near-interface O_i at the GaN(1-100)/SiO₂ interface, 0.5 Å into the amorphous SiO2 from interface 1, bonded to 2 Si at charge 0, bonded to 2 Si at charge -2, Fermi level at the VBM of GaN, against O2 molecules by HISS (remark: one site in one model; the defect moves or rebonds away from this site; not converged with the cell's size; not checked against measurements) → defect formation energy in charge state -2 4.88 eV
sinoite (disilicon dinitride oxide), Co atom occupying a Si lattice site (CoSi), total spin moment of 5 μB in the 0 charge state and 4 μB in the -1 charge state by HSE06 hybrid DFT → acceptor ionization energy (0/1−) 1.29 eV, E_CBM - E(0/1−) 5.30 eV
amorphous Ga-Zn-O with Ga:Zn = 1:1, O atom (bonded to 2 Ga and 1 Zn at 1.87 to 2.02 Å), pristine, quenched model 6 by r²SCAN with semicore states (remark: such values missed their lab check; a learned potential made the glass) → ¹⁷O quadrupolar coupling constant C_Q 5.59 MHz
amorphous SiO2 with 4.1 OH per nm², reaction O-H* + O-Sn(OH)3* → (O)2Sn(OH)2* + H2O (condensation; following O-H* + SnCl4 → O-SnCl3* + HCl and then O-SnCl3* + H2O → O-SnCl2(OH)* + HCl and then O-SnCl2(OH)* + H2O → O-SnCl(OH)2* + HCl and then O-SnCl(OH)2* + H2O → O-Sn(OH)3* + HCl; the grafted Sn is bonded to one O and one OH of the surface), 1.45 nm² cell by r²SCAN+rVV10 (remark: one patch of a glass that a learned potential made; charges from the smooth valence density) → q_Bader(reacting Sn) at the TS 2.48 e, q_Bader(reacting H) at the TS 0.66 e